Calculated properties

According to ωB97X-D3(BJ), an intermediate of the gas-phase abstraction NiCl2 + CH3 → NiCl + CH3Cl (doublet, with both the old and the new bonds) (remark: spin-contaminated) has a Ni-Cl distance (bond that the reaction breaks) of 2.21 Å, a Ni-Cl Mayer bond order (bond that the reaction breaks) of 0.49, a C-Cl distance (bond that the reaction forms) of 1.79 Å and a C-Cl Mayer bond order (bond that the reaction forms) of 0.90.

According to ωB97X-D3(BJ), gaseous NiClBr⁻ (doublet, anion of: bromochloronickel) has a Ni-Cl distance of 2.159 Å, a Ni-Br distance of 2.292 Å and a Br-Ni-Cl angle of 179 degrees.

According to ωB97X-V, the reactant complex of the gas-phase protolysis Ni(tmeda)Cl2 + N2H4 → Ni(NH2NH)(tmeda)Cl + HCl (triplet; tmeda: tetramethylethylenediamine) has a Ni-Cl distance (bond that the reaction breaks) of 2.31 Å, a Ni-Cl Mayer bond order (bond that the reaction breaks) of 0.68, a H-N distance (bond that the reaction breaks) of 1.02 Å, a H-N Mayer bond order (bond that the reaction breaks) of 0.97, a Ni-N distance (bond that the reaction forms) of 2.13 Å and a Ni-N Mayer bond order (bond that the reaction forms) of 0.43.

At the ωB97X-D3(BJ) level, the transition state of the gas-phase ligand exchange Ni(tmeda)Cl2 + SiH2Cl2 → NiH(tmeda)Cl + SiHCl3 (triplet path; tmeda: tetramethylethylenediamine) shows a Ni-Cl distance (breaking bond) of 2.49 Å, a Ni-Cl Mayer bond order (breaking bond) of 0.35, a Si-H distance (breaking bond) of 1.56 Å, a Si-H Mayer bond order (breaking bond) of 0.58, a Ni-H distance (forming bond) of 1.69 Å and a Ni-H Mayer bond order (forming bond) of 0.35.

According to ωB97X-D3(BJ), gaseous NiCl(NH2) (name: amidochloronickel) has a Ni-Cl distance of 2.114 Å, a Ni-N distance of 1.773 Å and a Cl-Ni-N angle of 180 degrees.

According to ωB97X-D3(BJ), the pre-reactive complex for the protonolysis reaction NiCl2 + HCOOH → Ni(HCOO)Cl + HCl in the gas phase (triplet electronic state) has a Ni-Cl distance (bond that the reaction breaks) of 2.18 Å, a Ni-Cl Mayer bond order (bond that the reaction breaks) of 0.83, a H-O distance (bond that the reaction breaks) of 1.00 Å, a H-O Mayer bond order (bond that the reaction breaks) of 0.85, a Ni-O distance (bond that the reaction forms) of 2.00 Å and a Ni-O Mayer bond order (bond that the reaction forms) of 0.38.

At the ωB97X-D3(BJ) level, the protonolysis reaction NiCl2(g) + CH3OH(g) → Ni(CH3O)Cl(g) + HCl(g) shows a Ni-Cl distance (reacting bond in the first reactant) of 2.07 Å, a Ni-Cl Mayer bond order (reacting bond in the first reactant) of 1.15, a Hirshfeld charge on the Ni in the first reactant of 0.41 e, a H-O distance (reacting bond in the second reactant) of 0.96 Å and a H-O Mayer bond order (reacting bond in the second reactant) of 0.98.

According to ωB97X-D3(BJ), the pre-reaction complex of the gas-phase silylation NiCl2 + Si2H6 → Ni(SiH3)Cl + SiH3Cl (triplet electronic state) has a Ni-Cl distance (bond that the reaction breaks) of 2.19 Å, a Ni-Cl Mayer bond order (bond that the reaction breaks) of 0.84, a Si-Si distance (bond that the reaction breaks) of 2.32 Å, a Si-Si Mayer bond order (bond that the reaction breaks) of 0.89, a Ni-Si distance (bond that the reaction forms) of 2.69 Å and a Ni-Si Mayer bond order (bond that the reaction forms) of 0.25.

At the ωB97X-V level, the transition state of the gas-phase abstraction Ni(tmeda)Cl2 + SiH3 → Ni(tmeda)Cl + SiH3Cl (doublet path; tmeda: tetramethylethylenediamine) shows a Ni-Cl distance (breaking bond) of 2.28 Å, a Ni-Cl Mayer bond order (breaking bond) of 0.46, a Si-Cl distance (forming bond) of 2.23 Å and a Si-Cl Mayer bond order (forming bond) of 0.75.

At the ωB97X-D3(BJ) level, the gas-phase ligand exchange Ni(CH2CHCH2)2 + AlCl3 → Ni(CH2CHCH2)Cl + Al(CH2CHCH2)Cl2 shows a Ni-Cl distance (new bond in the first product) of 2.08 Å, a Ni-Cl Mayer bond order (new bond in the first product) of 0.92, a Hirshfeld charge on the Ni in the first product of 0.16 e, a Al-C distance (new bond in the second product) of 1.94 Å, a Al-C Mayer bond order (new bond in the second product) of 1.52 and a Hirshfeld charge on the Al in the second product of 0.48 e.

At the ωB97X-D3(BJ) level, gaseous NiClBr⁺ (quartet, cation of: bromochloronickel) (remark: a ground state's spin is unsure) shows a Ni-Cl distance of 2.025 Å, a Ni-Br distance of 2.337 Å and a Br-Ni-Cl angle of 179 degrees.

According to ωB97X-D3(BJ), gaseous NiCl2(SMe2)⁻ (doublet, anion of: dichloro(dimethyl sulfide)nickel) has a Ni-Cl distance (center to ligand) of 2.247 Å, a Ni-S distance of 2.264 Å, a Cl-Ni-Cl angle of 152 degrees and a Cl-Ni-S angle of 104 degrees.